Relaxed structures from a DFT study of Mg on Ga's site at the P core of the 30° Shockley partial in GaP (F-43m)

They can include metastable forms and reference structures, such as a clean host or a free molecule. Learned potentials proposed many of the starting structures, and made any amorphous part.

The defect in the dipole's cell (Ga287MgP288, charge +1), relaxed in r2SCAN:
576
Lattice="20.6184 -18.908 0.9328 19.5518 18.908 -0.8187 0 0 15.4207" pbc="T T T"
P 12.015 9.05 -0.348
Ga 27.619 9.835 -0.274
P 16.53 5.893 -0.176
Ga 25.429 6.683 -0.188
P 18.737 9.033 -0.159
P 25.408 9.034 -0.197
Ga 14.259 9.822 -0.231
Ga 20.962 9.815 -0.152
P 14.285 12.193 -0.211
P 21.065 2.741 -0.058
Ga 16.582 3.532 -0.11
Ga 23.273 3.535 -0.079
P 23.218 5.89 -0.139
Ga 18.757 6.672 -0.143
P 20.966 12.175 -0.122
Ga 16.528 12.968 -0.137
Ga 23.188 12.961 -0.146
P 16.588 15.333 -0.06
P 23.211 15.319 -0.078
Ga 14.619 0.37 0.036
Ga 18.834 16.132 -0.03
P 12.496 -0.463 0.113
P 18.97 -0.4 0.075
Ga 21.179 0.384 0.06
P 16.886 -3.542 0.212
Ga 19.1 -2.757 0.18
Ga 25.826 -2.756 0.249
Ga 12.502 -2.792 0.274
P 28.165 -6.674 0.394
P 30.423 -3.461 0.405
Ga 10.318 -6.048 0.453
Ga 30.405 -5.859 0.487
P 10.352 -3.742 0.461
P 8.071 -6.738 0.572
Ga 5.866 -2.784 0.69
Ga 32.693 -2.74 0.801
P 5.878 -0.408 0.806
Ga 3.742 0.424 0.911
P 39.625 -0.406 1.042
Ga 37.426 0.403 1.093
P 4.055 2.771 1.145
P 32.9 -0.375 1.166
Ga 6.335 3.531 1.215
P 6.385 5.899 1.315
Ga 33.193 3.635 1.423
P 33.208 5.971 1.468
Ga 8.639 6.661 1.495
P 9.184 -0.624 1.632
P 10.94 2.822 1.554
P 30.974 2.916 1.626
Ga 28.751 6.741 1.618
P 28.745 9.079 1.634
Ga 10.893 9.847 1.558
Ga 13.175 3.55 1.707
P 13.17 5.913 1.652
P 26.555 5.911 1.732
Ga 15.401 6.686 1.735
P 15.388 9.049 1.711
Ga 24.292 9.812 1.739
P 17.716 2.741 1.842
Ga 26.592 3.558 1.792
P 19.878 5.886 1.794
Ga 22.097 6.671 1.788
P 22.074 9.028 1.774
Ga 17.622 9.823 1.765
P 17.637 12.186 1.794
P 24.288 12.164 1.764
Ga 19.868 12.97 1.815
P 24.398 2.749 1.853
Ga 19.934 3.527 1.856
P 19.917 15.331 1.89
Ga 22.147 16.131 1.876
P 15.643 -0.401 2.043
P 22.327 -0.405 1.99
P 28.925 -0.395 1.972
Ga 17.849 0.385 2.002
Ga 24.528 0.393 1.965
Ga 30.979 0.64 2.021
P 18.012 -16.14 2.104
Ga 20.242 -15.342 2.077
P 20.236 -3.544 2.116
Ga 15.77 -2.755 2.142
Ga 22.456 -2.763 2.121
Mg 11.348 0.444 2.084
P 20.3 -12.982 2.157
Ga 15.878 -12.169 2.214
Ga 22.535 -12.198 2.17
P 15.873 -9.821 2.243
P 22.553 -9.835 2.202
Ga 24.79 -9.057 2.247
Ga 18.095 -9.038 2.202
P 18.07 -6.683 2.19
P 24.781 -6.691 2.226
Ga 20.292 -5.901 2.176
P 13.568 -3.56 2.234
P 26.978 -3.536 2.214
Ga 13.615 -5.909 2.267
Ga 27.015 -5.906 2.296
Ga 9.18 -2.881 2.305
Ga 29.215 -2.743 2.271
P 29.275 -9.862 2.392
Ga 11.42 -9.063 2.37
P 11.406 -6.722 2.401
P 31.532 -6.674 2.446
Ga 6.951 -5.965 2.513
Ga 33.784 -5.926 2.641
P 6.968 -3.624 2.564
Ga 7.214 0.357 2.606
P 33.838 -3.556 2.715
Ga 36.105 -2.784 2.809
P 2.723 -0.408 2.85
Ga 0.53 0.403 2.901
P 36.323 -0.419 3.006
Ga 34.153 0.403 3.071
P 7.496 2.692 3.125
P 34.26 2.774 3.306
Ga 9.776 3.464 3.439
Ga 32.101 6.737 3.418
P 9.763 5.855 3.466
P 29.862 6.023 3.542
P 12.013 9.041 3.512
Ga 29.855 3.708 3.554
Ga 12.008 6.656 3.556
Ga 14.255 9.82 3.627
Ga 27.629 9.839 3.58
P 14.278 12.193 3.649
P 14.327 2.725 3.684
P 27.711 2.773 3.716
Ga 16.562 3.516 3.743
P 16.521 5.883 3.678
P 23.224 5.892 3.715
Ga 18.751 6.667 3.714
Ga 25.435 6.69 3.665
P 18.736 9.03 3.695
P 25.414 9.042 3.657
Ga 20.963 9.817 3.704
P 20.977 12.18 3.732
Ga 16.522 12.966 3.723
Ga 23.203 12.97 3.708
P 21.071 2.743 3.794
Ga 23.277 3.536 3.774
P 16.575 15.33 3.805
P 23.254 15.333 3.775
Ga 18.818 16.127 3.83
P 19.009 -0.403 3.922
P 25.614 -0.407 3.927
Ga 21.211 0.387 3.908
Ga 27.787 0.409 3.879
P 21.332 -16.139 3.999
Ga 23.576 -15.344 4.013
Ga 19.113 -2.759 4.035
Ga 14.467 0.363 3.968
Ga 16.926 -15.334 4.051
P 16.968 -12.976 4.125
P 23.642 -12.983 4.101
Ga 19.195 -12.189 4.093
P 19.204 -9.83 4.126
Ga 21.433 -9.048 4.126
P 21.414 -6.688 4.112
Ga 16.955 -5.903 4.12
Ga 23.644 -5.912 4.138
P 23.591 -3.55 4.071
P 16.903 -3.549 4.064
Ga 25.816 -2.763 4.108
Ga 25.889 -12.208 4.165
P 25.915 -9.838 4.188
Ga 14.764 -9.044 4.182
P 14.741 -6.697 4.178
P 28.167 -6.673 4.249
Ga 12.463 -2.796 4.188
P 12.28 -0.489 4.168
P 12.548 -9.838 4.265
Ga 28.157 -9.055 4.294
Ga 10.261 -5.893 4.317
Ga 30.409 -5.864 4.342
P 10.226 -3.515 4.326
P 30.434 -3.467 4.259
P 8.062 -6.722 4.428
Ga 5.938 -2.794 4.534
Ga 32.715 -2.765 4.639
P 6.18 -0.427 4.624
Ga 3.941 0.393 4.742
P 39.573 -0.41 4.916
Ga 30.964 0.637 4.943
P 33.014 -0.41 4.983
Ga 37.384 0.405 4.974
P 4.09 2.757 4.992
Ga 6.355 3.521 5.044
P 6.394 5.893 5.16
Ga 33.204 3.632 5.256
P 33.21 5.968 5.325
P 30.989 2.9 5.429
Ga 8.64 6.667 5.35
Ga 10.893 9.848 5.414
P 10.941 2.649 5.486
P 13.146 5.865 5.513
Ga 28.748 6.744 5.494
P 28.743 9.081 5.497
Ga 13.183 3.489 5.585
Ga 26.588 3.561 5.635
P 19.881 5.888 5.648
P 26.552 5.914 5.589
Ga 15.385 6.658 5.589
Ga 22.1 6.673 5.641
P 15.379 9.028 5.564
P 22.075 9.029 5.628
Ga 17.615 9.811 5.619
Ga 24.294 9.813 5.594
P 17.636 12.176 5.646
P 24.289 12.165 5.625
P 17.722 2.743 5.69
P 24.395 2.749 5.71
Ga 19.939 3.53 5.707
Ga 19.869 12.966 5.666
P 19.922 15.329 5.737
Ga 22.153 16.134 5.717
P 29.029 -0.364 5.786
Ga 17.89 0.388 5.831
Ga 24.512 0.393 5.843
Ga 20.234 -15.339 5.936
P 15.699 -0.411 5.854
P 22.315 -0.406 5.861
P 18.003 -16.139 5.964
P 20.296 -12.98 6.013
Ga 22.53 -12.192 6.026
Ga 20.292 -5.903 6.035
P 20.236 -3.545 5.977
Ga 15.786 -2.767 5.986
Ga 22.454 -2.763 5.98
Ga 15.879 -12.17 6.068
P 15.873 -9.821 6.102
P 22.552 -9.83 6.057
Ga 24.79 -9.053 6.104
Ga 18.096 -9.039 6.06
P 18.07 -6.684 6.051
P 24.785 -6.686 6.08
Ga 13.629 -5.943 6.121
P 13.595 -3.602 6.08
P 26.991 -3.526 6.066
Ga 29.228 -2.719 6.113
Ga 11.219 0.339 6.089
P 29.276 -9.859 6.249
Ga 11.42 -9.07 6.193
P 11.41 -6.73 6.192
Ga 27.021 -5.898 6.151
P 31.53 -6.673 6.305
Ga 6.953 -5.968 6.379
Ga 9.169 -2.888 6.374
Ga 33.78 -5.92 6.502
P 6.955 -3.624 6.456
P 33.825 -3.545 6.586
P 2.757 -0.403 6.641
Ga 36.09 -2.773 6.672
Ga 0.557 0.404 6.711
Ga 7.095 0.399 6.674
P 36.252 -0.402 6.886
Ga 34.061 0.448 6.975
P 7.463 2.732 7.001
P 9.171 -0.598 7.073
P 34.24 2.798 7.17
Ga 9.765 3.45 7.328
P 9.764 5.84 7.31
Ga 32.094 6.743 7.273
Ga 29.872 3.616 7.395
P 29.877 5.962 7.392
Ga 12.007 6.653 7.411
P 12.013 9.037 7.365
Ga 27.62 9.834 7.437
P 16.529 5.892 7.533
Ga 25.43 6.684 7.522
P 25.409 9.035 7.513
Ga 14.256 9.814 7.48
P 14.283 12.187 7.5
P 14.371 2.734 7.551
P 21.066 2.742 7.65
P 27.705 2.782 7.566
Ga 16.591 3.532 7.599
Ga 23.274 3.536 7.63
P 23.219 5.891 7.572
Ga 18.757 6.672 7.568
P 18.736 9.032 7.551
Ga 20.962 9.815 7.559
P 20.968 12.175 7.588
Ga 16.526 12.965 7.574
Ga 23.19 12.961 7.564
P 23.213 15.319 7.633
Ga 27.873 0.441 7.691
P 16.587 15.331 7.65
Ga 18.833 16.131 7.68
P 21.342 -16.14 7.845
P 18.983 -0.402 7.79
P 25.678 -0.396 7.768
Ga 14.637 0.389 7.778
Ga 21.189 0.385 7.772
Ga 16.919 -15.334 7.91
Ga 23.586 -15.347 7.856
P 23.644 -12.985 7.947
P 16.895 -3.547 7.926
P 23.601 -3.544 7.924
Ga 19.108 -2.759 7.893
P 12.486 -0.448 7.911
P 16.967 -12.978 7.981
Ga 19.194 -12.19 7.95
Ga 25.892 -12.217 8.013
P 19.207 -9.831 7.981
P 25.916 -9.844 8.041
Ga 14.757 -9.05 8.044
Ga 21.435 -9.047 7.982
P 14.734 -6.702 8.047
P 21.42 -6.687 7.967
Ga 16.95 -5.903 7.979
Ga 23.649 -5.907 7.992
Ga 12.504 -2.813 8.007
Ga 25.826 -2.754 7.958
P 12.53 -9.818 8.121
P 28.164 -6.674 8.106
P 30.422 -3.462 8.115
Ga 28.156 -9.057 8.151
Ga 10.321 -6.055 8.164
Ga 30.404 -5.86 8.198
P 10.351 -3.744 8.173
P 8.072 -6.737 8.283
Ga 5.869 -2.791 8.396
Ga 32.692 -2.741 8.512
P 5.909 -0.414 8.525
Ga 3.761 0.421 8.627
P 39.625 -0.407 8.752
Ga 37.426 0.402 8.803
P 32.899 -0.375 8.876
P 4.061 2.769 8.856
Ga 6.337 3.534 8.921
P 6.385 5.899 9.024
Ga 33.193 3.634 9.133
P 33.208 5.97 9.179
Ga 8.642 6.649 9.205
P 9.216 -0.605 9.336
P 10.982 2.69 9.33
P 30.974 2.915 9.336
Ga 28.752 6.741 9.328
P 28.745 9.08 9.345
Ga 10.892 9.843 9.268
Ga 13.211 3.518 9.44
P 13.158 5.884 9.366
P 26.555 5.912 9.442
Ga 15.395 6.669 9.446
P 15.382 9.036 9.421
Ga 24.296 9.817 9.449
Ga 26.593 3.559 9.502
P 19.881 5.888 9.505
Ga 22.1 6.674 9.499
P 22.077 9.031 9.484
Ga 17.618 9.816 9.475
P 17.634 12.181 9.504
P 24.294 12.171 9.475
Ga 19.867 12.967 9.525
P 17.723 2.744 9.554
P 24.399 2.75 9.562
Ga 19.942 3.53 9.567
P 19.916 15.33 9.6
Ga 22.147 16.13 9.587
P 22.335 -0.405 9.701
P 28.925 -0.394 9.682
Ga 11.309 0.369 9.738
Ga 17.869 0.389 9.715
Ga 24.534 0.394 9.675
Ga 30.979 0.64 9.73
P 18.011 -16.141 9.814
Ga 20.242 -15.342 9.786
P 20.242 -3.546 9.827
Ga 22.461 -2.763 9.832
P 15.663 -0.402 9.758
P 20.298 -12.983 9.867
Ga 15.879 -12.175 9.925
Ga 22.533 -12.198 9.879
P 22.551 -9.835 9.912
Ga 18.098 -9.042 9.912
P 18.075 -6.687 9.902
P 24.78 -6.69 9.935
Ga 20.297 -5.904 9.887
P 26.977 -3.533 9.924
Ga 15.783 -2.76 9.854
P 15.877 -9.829 9.955
Ga 24.787 -9.056 9.956
Ga 13.619 -5.921 9.982
Ga 27.013 -5.902 10.005
P 13.58 -3.566 9.951
Ga 9.196 -2.891 10.026
Ga 29.214 -2.743 9.981
P 29.276 -9.871 10.101
Ga 11.421 -9.066 10.081
P 11.408 -6.722 10.113
P 31.531 -6.678 10.156
Ga 6.959 -5.958 10.224
P 6.976 -3.609 10.274
Ga 7.213 0.387 10.338
Ga 33.783 -5.929 10.351
P 33.837 -3.558 10.425
Ga 36.104 -2.785 10.519
P 2.725 -0.409 10.558
Ga 0.53 0.403 10.609
P 36.321 -0.419 10.714
Ga 34.152 0.403 10.78
P 7.499 2.707 10.839
P 34.26 2.773 11.017
Ga 32.101 6.736 11.129
Ga 9.786 3.435 11.19
P 9.77 5.832 11.164
P 12.013 9.037 11.221
Ga 29.856 3.708 11.264
P 29.862 6.022 11.252
Ga 12.01 6.652 11.27
Ga 14.255 9.817 11.337
Ga 27.631 9.842 11.291
P 14.348 2.736 11.412
P 27.711 2.773 11.426
P 16.524 5.886 11.391
P 23.226 5.894 11.426
Ga 18.754 6.67 11.424
Ga 25.437 6.692 11.376
P 18.737 9.032 11.405
P 25.416 9.045 11.367
Ga 20.965 9.819 11.414
P 14.277 12.19 11.358
P 20.978 12.181 11.442
Ga 16.521 12.964 11.433
Ga 23.204 12.972 11.419
P 21.075 2.744 11.505
Ga 16.582 3.523 11.461
Ga 23.28 3.538 11.484
P 16.574 15.329 11.514
P 23.255 15.335 11.485
Ga 18.816 16.127 11.539
P 19.024 -0.404 11.629
P 25.615 -0.406 11.64
Ga 21.222 0.389 11.617
Ga 27.788 0.409 11.59
P 21.332 -16.139 11.708
Ga 23.576 -15.343 11.723
Ga 19.12 -2.761 11.745
Ga 14.472 0.384 11.653
Ga 16.926 -15.335 11.761
P 16.969 -12.978 11.837
P 23.64 -12.982 11.809
Ga 19.195 -12.19 11.804
P 19.204 -9.831 11.837
Ga 21.433 -9.048 11.837
P 21.416 -6.689 11.824
Ga 16.96 -5.906 11.83
Ga 23.645 -5.911 11.849
P 16.91 -3.552 11.775
P 23.593 -3.55 11.783
Ga 25.817 -2.761 11.819
P 12.227 -0.413 11.77
Ga 25.885 -12.206 11.874
P 25.914 -9.835 11.895
Ga 14.767 -9.051 11.892
P 14.748 -6.705 11.887
Ga 12.445 -2.766 11.865
P 12.549 -9.839 11.976
Ga 28.155 -9.049 11.997
P 28.165 -6.669 11.955
Ga 10.264 -5.893 12.03
Ga 30.408 -5.863 12.05
P 10.224 -3.509 12.046
P 30.433 -3.466 11.968
P 8.064 -6.717 12.139
Ga 5.938 -2.788 12.249
Ga 32.715 -2.764 12.349
P 6.178 -0.421 12.339
Ga 3.936 0.396 12.451
P 39.57 -0.411 12.621
P 33.014 -0.41 12.693
Ga 37.381 0.405 12.681
Ga 30.964 0.638 12.655
P 4.087 2.759 12.701
Ga 6.349 3.528 12.766
P 6.392 5.9 12.865
Ga 33.204 3.632 12.967
P 33.211 5.968 13.035
Ga 8.637 6.681 13.04
P 30.989 2.9 13.14
Ga 10.893 9.852 13.121
P 10.934 2.669 13.213
P 13.147 5.87 13.226
Ga 28.749 6.745 13.204
P 28.744 9.082 13.207
Ga 13.185 3.494 13.309
Ga 26.588 3.562 13.345
P 26.552 5.914 13.3
Ga 15.386 6.661 13.303
P 15.38 9.03 13.275
P 22.076 9.029 13.338
Ga 17.616 9.812 13.329
Ga 24.294 9.813 13.305
P 24.288 12.165 13.335
P 17.728 2.745 13.406
P 24.396 2.749 13.422
Ga 19.943 3.531 13.419
P 19.883 5.889 13.358
Ga 22.101 6.673 13.351
P 17.636 12.177 13.356
Ga 19.868 12.966 13.376
P 19.921 15.329 13.446
Ga 22.151 16.135 13.428
P 15.699 -0.408 13.536
P 29.029 -0.364 13.497
Ga 17.889 0.389 13.524
Ga 20.234 -15.338 13.646
P 22.316 -0.406 13.574
Ga 24.513 0.394 13.556
P 18.002 -16.139 13.675
P 20.296 -12.98 13.724
Ga 22.53 -12.191 13.737
Ga 20.293 -5.903 13.746
P 20.236 -3.545 13.689
Ga 15.78 -2.763 13.688
Ga 22.455 -2.763 13.692
Ga 15.88 -12.17 13.78
P 15.874 -9.821 13.814
P 22.553 -9.83 13.767
Ga 24.79 -9.053 13.814
Ga 18.096 -9.039 13.771
P 18.071 -6.684 13.763
P 24.785 -6.685 13.791
Ga 13.626 -5.929 13.812
P 13.584 -3.584 13.759
P 26.991 -3.526 13.777
Ga 29.228 -2.719 13.823
Ga 11.181 0.354 13.791
P 29.274 -9.849 13.945
Ga 11.42 -9.068 13.903
P 11.411 -6.728 13.903
Ga 27.021 -5.898 13.86
P 31.53 -6.67 14.013
Ga 6.951 -5.967 14.092
Ga 9.159 -2.878 14.097
Ga 33.78 -5.918 14.212
P 6.95 -3.625 14.169
P 33.826 -3.544 14.295
P 2.745 -0.401 14.345
Ga 36.091 -2.772 14.382
Ga 0.549 0.405 14.416
Ga 7.087 0.407 14.392
P 36.253 -0.402 14.596
Ga 34.061 0.448 14.685
P 7.462 2.745 14.71
P 9.146 -0.601 14.794
P 34.24 2.798 14.881
Ga 9.752 3.524 15.034
P 9.751 5.894 14.997
Ga 32.094 6.745 14.983
Ga 29.872 3.617 15.106
P 29.877 5.963 15.102
Ga 12.007 6.669 15.121
P 14.365 2.73 15.264
P 27.705 2.782 15.277
Ga 27.872 0.441 15.403
P 25.677 -0.397 15.48
P 21.339 -16.139 15.555
Ga 16.919 -15.333 15.621
Ga 23.584 -15.345 15.567
P 23.6 -3.545 15.636
P 16.967 -12.976 15.693
P 23.645 -12.984 15.657
Ga 19.194 -12.189 15.661
Ga 25.894 -12.216 15.725
P 19.207 -9.83 15.693
Ga 14.754 -9.04 15.75
Ga 21.435 -9.047 15.693
P 14.727 -6.69 15.748
P 21.42 -6.687 15.679
Ga 16.944 -5.898 15.687
Ga 23.649 -5.907 15.704
P 12.529 -9.816 15.831
P 25.917 -9.843 15.751
Ga 28.158 -9.057 15.857
